| crystal | symmetry | case | functional | remark | result |
|---|---|---|---|---|---|
| tetragonal HfSb2 | No. 129 | - | r²SCAN | - | cell length a 4.124 Å; lattice parameter c 8.544 Å |
| InGa3Al4N8 | P3m1 | Zn substituting for Al (site 4 of 4), 1 in 12 | r²SCAN | - | cell length a 3.186 Å; lattice parameter c 20.88 Å; average of the 4 shortest interatomic distances from the doping site 2.024 Å; change in average atomic volume 0.633 % |
| trigonal Ni5Pd2Co7 | No. 156 | - | r²SCAN | - | cell length a 2.536 Å; lattice parameter c 28.62 Å |
| rhombohedral Cr3InMg2S8 | No. 166 | Fe atom occupying a Mg lattice site, 1 in 4 | r²SCAN | not the ground state | cell length a 7.241 Å; lattice parameter c 18.04 Å; average of the 4 shortest interatomic distances from the doping site 2.354 Å; change in average atomic volume -1.209 % |
| Mg4FePt5Pd4 | Cm | middle pair | r²SCAN | - | cell length a 12.47 Å; b 8.051 Å; lattice parameter c 8.665 Å; shortest Fe···Fe pair distance d_min 3.844 Å |
| rhombohedral PtSn3S8 | No. 166 | - | HSE06+D3 | - | cell length a 7.222 Å; lattice parameter c 18.13 Å; crystal density 4.914 g/cm^3; mean nearest-neighbor separation 2.454 Å; average interlayer distance d 6.043 Å |
| RbGd2CuS4 | Cmcm | Lu substituting for Gd, 12.5% Lu | PBEsol | - | cell length a 3.942 Å; b 13.64 Å; lattice parameter c 13.59 Å; average of the 6 shortest interatomic distances from the doping site 2.695 Å; change in average atomic volume -0.808 % |
| Hg2Zn5Te7 | Cm | Al substituting for Zn (site 3 of 5), 20% Al | r²SCAN | - | cell length a 14.66 Å; b 4.510 Å; lattice parameter c 13.30 Å; average of the 4 shortest interatomic distances from the doping site 2.675 Å; change in average atomic volume 2.886 % |
| tetragonal PdTi | No. 123 | - | r²SCAN | - | cell length a 2.818 Å; lattice parameter c 3.852 Å |
| Sc2Ru12P7 | P-6 | Cl substituting for P (7-fold site), 1 in 14 | r²SCAN | - | cell length a 9.316 Å; lattice parameter c 3.897 Å; average of the 7 shortest interatomic distances from the doping site 2.445 Å; change in average atomic volume 0.345 % |
| MgZn3Te4 | Amm2 | Cd substituting for Zn (site 1 of 2), 16.7% Cd | HSE06 | - | cell length a 4.436 Å; b 8.893 Å; lattice parameter c 12.55 Å; average of the 4 shortest interatomic distances from the doping site 2.801 Å; change in average atomic volume 2.541 % |
| trigonal PdCo3Fe2 | No. 156 | Ni atom occupying a Co lattice site (site 3 of 3), 8.33% Ni | PBEsol | - | cell length a 2.541 Å; lattice parameter c 12.33 Å; average of the 12 shortest interatomic distances from the doping site 2.543 Å; change in average atomic volume -0.173 % |